| crystal | symmetry | case | theory | remark | result |
|---|---|---|---|---|---|
| GaN (gallium nitride) | - | complex of manganese replacing gallium and a nitrogen vacancy, charge -1, spin 2, about C1 symmetry, nucleus: N with 4 Ga at 1.94 to 1.95 Å, 4.31 Å from the atom with the most spin | HSE06 | may be spin-contaminated | principal ¹⁴N hyperfine value (smallest in size) -3.16 MHz; principal ¹⁴N hyperfine value (middle in size) -3.18 MHz; principal ¹⁴N hyperfine value (largest in size) -3.97 MHz; core-polarization part of the isotropic ¹⁴N hyperfine coupling 0.29 MHz |
| Zr(NEtMe)4 adsorbed on hydroxylated wurtzite ZnO(0001), with 5.6 bridging OH per nm² | - | intact molecule, surface coverage 0.69 nm^-2 | rev-vdW-DF2//r²SCAN+rVV10 | not checked against measurements; partly dissociated, with a bond stretched by over 18%; the slab has an unscreened polarization field; a bond of the surface opens | adsorption energy (negative if bound) -2.24 eV |
| oxygen vacancy with incorporated nitrogen near the interface between amorphous Al2O3 and the amorphous InGa3Zn2O8 beneath it | - | 1.2 Å into the a-Al2O3 from interface 1 | HSE06 | one site in one model; a metastable level; the passivant doesn't stay bonded at the defect; includes a wider rearrangement of the stack; an unsure charge correction; this method missed its lab check | transition level above valence band of amorphous InGa3Zn2O8 (+4/+3) 1.89 eV |
| C adatom overlayer on Ir(100) | - | simulation cell of 1.19 nm² in the surface plane | rev-vdW-DF2 | - | mean formation energy per adsorbate (0.8 per nm², against CH4(g) and H2(g)) 0.90 eV; mean formation energy per adsorbate (3.4 per nm², against CH4(g) and H2(g)) 0.90 eV; mean formation energy per adsorbate (5.0 per nm², against CH4(g) and H2(g)) 0.98 eV; mean formation energy per adsorbate (6.7 per nm², against CH4(g) and H2(g)) 1.02 eV |
| HfZrO4 (hafnium zirconium oxide) | Pc, no. 7 | complex of aluminum replacing hafnium and fluorine replacing oxygen, polar orthorhombic phase, Hf and Zr in alternate (001) planes, charge -1, spin 1/2, on the O site with 2 Hf and 1 Zr at a mean 2.11 Å, about C1 symmetry, nucleus: Zr with 6 O at 2.05 to 2.25 Å and 1 F at 2.56 Å, with the most spin | DD-PBE0 on HSE06 geometries | hardly checked against measurements for such a metal; much of the isotropic part may be the PAW potential's error; the isotropic part is numerically unsure by about 3 MHz; the orbital term is left out, and may be large; the isotropic part lacks core polarization | isotropic ⁹¹Zr hyperfine coupling a 53.8 MHz |
| amorphous Ga-Zn-O with Ga:Zn = 1:2 | - | Zn atom (neighbours O at 1.91, 1.97, 1.98 and 2.04 Å; nearest metal Zn at 2.77 Å; 3.56 Å from the defect) at interstitial H (charge +1; as a hydroxyl; nearest metals Ga at 2.5 Å, Zn at 2.6 Å, Zn at 2.7 Å, Ga at 2.8 Å and Zn at 3.0 Å) | HSE06 ΔSCF on r²SCAN geometries | not checked against measurements; a learned potential made the glass; includes a lasting rearrangement of the glass; without the cell's charged background, about 0.2 eV higher per unit of positive charge | core-level Zn 2p binding-energy shift (relative to its element's mean in the defect-free film) -0.23 eV |
| bare bixbyite In2O3(111) | - | surface In atom (bonded to 5 O, and to F of the adsorbate; 1.2 Å below the adsorbate-free surface's top heavy atom; one of 4 alike) beside reacted MoF6 (split into F5MoO (with O from the slab, on In) and F (on In)), coverage 0.56 per nm² | PBEsol ΔSCF on r²SCAN+rVV10 geometries | its lab check passed, but had no case like this; other products may be lower | core-level In 3d5/2 binding-energy shift (relative to the substrate's own line) 0.20 eV |
| post-reactive complex for Nb(CH3)F4 + Al(CH3)3 → Nb(CH3)2F3 + Al(CH3)2F (ligand exchange, gas phase) | - | 2S+1 = 1 | ωB97X-D3(BJ) | - | Nb-F distance (bond that the reaction breaks) 2.21 Å; Nb-F Mayer bond order (bond that the reaction breaks) 0.33; Al-C distance (bond that the reaction breaks) 3.65 Å; Al-C Mayer bond order (bond that the reaction breaks) 0.00; Nb-C distance (bond that the reaction forms) 2.13 Å; Nb-C Mayer bond order (bond that the reaction forms) 1.18 |
| Mo | Im-3m, no. 229 | substitutional-interstitial Cu-O pair (Cu on the Mo site), supercell: 108 sites, separation: 1.96 Å, shared host neighbors: none, Mo neighbors of O: 5 | r²SCAN | not checked against measurements; the interaction reaches far, so further shells and periodic images may matter | binding energy (positive if they attract) 1.046 eV |
| IrO2 (iridium oxide) | P4_2/mnm, no. 136 | calcium replacing iridium, rich limits from the elemental reference phases or the onset of spontaneous vacancy formation, neglecting secondary compound phases | optB86b-vdW on r²SCAN geometries | not checked against measurements | solution energy (Ir-rich, Ca from bulk Ca) -3.55 eV; solution energy (O-rich, Ca from bulk Ca) -6.38 eV |
| solid Ga(C5H15N2Si)3 (C5H15N2Si has SMILES CN(C)[N-][Si](C)(C)C) | - | molecular solid, space group: P-1, formula units per primitive cell: 4, packing: hypothetical, from the In analog | rev-vdW-DF2 | this method missed its lab check on differences between like compounds; this functional's sublimation energies depend on the pseudopotentials | static sublimation energy (no vibrations) 132.0 kJ/mol; sublimation enthalpy at 298 K (estimated as the static energy minus 2RT) 127.0 kJ/mol; energy to separate the crystal into unrelaxed molecules 136.7 kJ/mol; energy change of a free molecule on relaxing from its shape in the crystal -4.7 kJ/mol |
| diffusion of the Al vacancy along the coincidence interface of RuAl(110) with N-terminated TiN(111) | - | 13:21 supercell match, relative rotation 11.3°, with the strain (1.7% and -1.2%) applied to TiN | r²SCAN | this method missed its lab check; an idealized interface; not relaxed in its magnetic state | segregation energy from the same defect in bulk RuAl (negative if bound) -2.05 eV |